With PBEsol, we obtain for CaSrRu2O6 [Imm2] a net magnetic moment μ of 0.34 μ_B/atom.